Task: estimate the r2SCAN meta-GGA result for LiRhS2 (space group P-3m1).
Answer: shear modulus 42 GPa and Young's modulus 107 GPa

Experiment gives SrCeO3 (Pnma) a bulk modulus of 110 GPa (GdFeO3-type perovskite, isothermal, from high-pressure compression).
Task: estimate the DFT (PBEsol) result for orthorhombic strontium cerium oxide (space group Pnma, No. 62).
Answer: bulk modulus 122 GPa

Task: estimate the r2SCAN meta-GGA result for rhombohedral Y₂GeS (space group R3̄m, No. 166).
Answer: bulk modulus 75 GPa

Q: What does optB86b-vdW give for Ba4O3 (space group Pm-3m)?
A: The magnetic moment is 0.00 μB per atom.

As measured, PbO (P4/nmm) has a density of 9.3 g/cm³ (litharge (tetragonal)) and a cohesive energy of 3.4214 eV per atom (red, 0 K).
Q: What does r²SCAN+rVV10 give for α-plumbous oxide (space group P4/nmm, No. 129)?
A: The density is 9.34 g/cm³, the energy above competing phases is -197 meV/atom and the cohesive energy is 4.25 eV/atom.

Task: estimate the HSE06 hybrid DFT result for monoclinic HfTeO₅ (space group C2/c, No. 15).
Answer: calculated least direct gap 4.14 eV

Experimentally, In2Ca5Sb6 (Pbam) has an optical gap of 0.64 eV (Ca5Ga2As6 type, optical absorption).
Task: estimate the HSE06 hybrid DFT result for orthorhombic In₂Ca₅Sb₆ (space group Pbam, No. 55).
Answer: calculated band gap 0.64 eV

Task: estimate the LDA against the same mixture relaxed again result for cubic Zr₆ScN₈ (space group Fm3̄m, No. 225) (compare: mixture).
Answer: energy in LDA above the mixture of its competing phases 16 meV per atom

Task: estimate the r²SCAN+rVV10 result for rhombohedral In₅NaS₈ (space group R3̄m, No. 166) (temperature: 300, grain: 50).
Answer: lattice thermal conductivity in its best direction at 300 K by the Boltzmann equation in r2SCAN 4.96 W/(m K), mean lattice thermal conductivity with one isotope of each element at 300 K by the Boltzmann equation in r2SCAN 4.93 W/(m K), share of the heat-carrying phonons' scattering that is by four-phonon collisions at 300 K by the Boltzmann equation in r2SCAN 10.1 %, free path beyond which half of the heat is carried at 300 K by the Boltzmann equation in r2SCAN 95.7 nm, lattice thermal conductivity along a at 300 K by the Boltzmann equation in r2SCAN 4.90 W/(m K) and lattice thermal conductivity along b at 300 K by the Boltzmann equation in r2SCAN 4.90 W/(m K)

Task: estimate the r2SCAN meta-GGA result for rhombohedral Co₄Fe₃Si (space group R3̄m, No. 166).
Answer: bulk modulus 208 GPa

Q: What does r2SCAN meta-GGA give for orthorhombic BeCaO₂ (space group P2₁2₁2₁, No. 19)?
A: The volume is 10.1 Å³ per atom.

Q: What does AMSET without the carriers' screening of phonons (r²SCAN's bands fitted to HSE06's, with spin-orbit coupling) give for ZnAlPSe (space group R3m)?
A: The share of polar phonons in the pure crystal's scattering of holes at 900 K is 92 %, the ratio of the best axis's peak power factor with holes at 900 K by AMSET to the worst axis's at that doping is 1.0, the peak power factor with holes at 900 K by AMSET along the best axis is 29.7 μW/(cm K²), the conductivity with 10¹⁹ holes per cm³ at 900 K by AMSET is 19 S/cm and the mobility with 10¹⁹ holes per cm³ at 900 K by AMSET is 12 cm²/(V s).

Q: What does HSE06 hybrid DFT give for trigonal LaLi₃Sb₂ (space group P3̄m1, No. 164)?
A: The formation energy is -1.03 eV per atom.

Task: estimate the DFT (PBEsol) result for Mg2CdO3 (space group P-3m1).
Answer: density 5.48 g/cm³ and energy above competing phases 44 meV/atom

Task: estimate the r²SCAN+U result for Na4Cu3FeO8 (space group R-3m).
Answer: density 4.75 g/cm³ and energy above competing phases 35 meV/atom

Q: What does Boltzmann equation in r²SCAN, with Cd's mass set to 65.4 give for CdZn4Te5 (space group I-4) (temperature: 300, mass of: Cd, mass: 65.4)?
A: The mean lattice thermal conductivity at 300 K by the Boltzmann equation in r2SCAN, with one element's mass changed is 12.00 W/(m K), the lattice thermal conductivity in its best direction at 300 K by the Boltzmann equation in r2SCAN, with one element's mass changed is 12.19 W/(m K), the lattice thermal conductivity in its worst direction at 300 K by the Boltzmann equation in r2SCAN, with one element's mass changed is 11.62 W/(m K), the ratio of the best direction's lattice thermal conductivity to the worst's at 300 K by the Boltzmann equation in r2SCAN, with one element's mass changed is 1.05, the mean lattice thermal conductivity with one isotope of each element at 300 K by the Boltzmann equation in r2SCAN, with one element's mass changed is 12.28 W/(m K) and the mean width of the phonons, as a share of their frequency, at 300 K by the Boltzmann equation in r2SCAN, with one element's mass changed is 1.10 %.